First-principles data

Compound & Symmetry & System & Theory & Remark & Result \\
\hline
intermetallic TiNiAl6 & C2 & - & MEAM (force field) & - & θ_D from the mean sound velocity 462.0 K \\
intermetallic Co3Mo2Al & P4/mmm & on the lattice of Ti3Mo2Al & PBEsol+SOC & - & magnetization M 0.86 μB per atom \\
Au2S4SiZn & I-4 & - & WC & without LO-TO splitting & top zone-centre optical mode 482 cm⁻¹ \\
IPbSbSe2 & C2/m & at 4.5 GPa & GLLB-SC & - & calculated band gap 1.43 eV \\